DFT results

formula & symmetry & system & method & remark & highest zone-center phonon frequency [cm⁻¹] \\
\hline
trigonal Al$_{3}$B$_{5}$N$_{5}$As$_{3}$ & P3m1 & - & PET-OMAD-S (machine-learned potential) & without LO-TO splitting & 1064 \\
rhombohedral SnAg$_{3}$F$_{7}$ & R3m & - & PET-MAD-S 1.6 (machine-learned potential) & without LO-TO splitting & 514 \\
cubic Ga$_{2}$Np & Fd-3m & - & GGA-PBEsol & without LO-TO splitting & 268 \\
Ir4Rh4Zn4MgAl3 & P-42m & - & PET-OMAD-S (machine-learned potential) & without LO-TO splitting & 367 \\
tetragonal CSe$_{2}$ & P4$_{2}$/mnm & at 0.5 GPa & r²SCAN+D3(BJ) & without LO-TO splitting & 1302 \\
AlCrNi2C & P4/mmm & - & PET-OMat-S (machine-learned potential) & without LO-TO splitting & 680 \\
monoclinic C$_{4}$H$_{12}$Br$_{4}$CuN$_{2}$ & C2/c & - & r²SCAN+D3(BJ) & without LO-TO splitting & 3280 \\
tetragonal GaHg$_{2}$LiTe$_{4}$ & I-42m & - & PET-OMat-S (machine-learned potential) & without LO-TO splitting & 284 \\
trigonal Al$_{4}$Au$_{3}$Co & P-3m1 & - & LDA & without LO-TO splitting & 292 \\
rhombohedral CdCsP$_{3}$O$_{6}$ & R3 & - & GGA-PBEsol & without LO-TO splitting & 1066 \\
Cd3Hg2SeTe4 & R3m & - & Stillinger-Weber (force field) & without LO-TO splitting & 234 \\
tetragonal Pb$_{6}$Ru$_{4}$Y & I-42m & - & PET-OMat-S (machine-learned potential) & without LO-TO splitting & 216 \\